DFT results

Formula & Space group & System & Functional & Result \\
\hline
BaYCuSe₃ & Cmcm & (130) slab & r2SCAN & specific surface energy 0.44 J/m² \\
ScZr₄Te₂Se₆ & C2/m & - & r2SCAN & ΔEf -1.51 eV/atom \\
MgCd₃S₄ & P4̄3m & P atom occupying a S lattice site & the study of a defect (r²SCAN+rVV10, along one configuration coordinate) & defect electron-phonon coupling strength (Huang-Rhys S) 18.4; acceptor-related photoluminescence bandwidth (room temperature) 0.38 eV \\
CsLiZn₃O₄ & Cm & - & HSE06 & ΔEf -1.50 eV/atom \\